First-principles data

tantalum disulfide contact to ML gallium selenide by r2SCAN+rVV10 -> unrelaxed W_sep 0.257 J m⁻², monolayer–substrate separation 3.37 Å, WF of the contact 6.13 eV, sheet-induced vacuum level shift -0.387 eV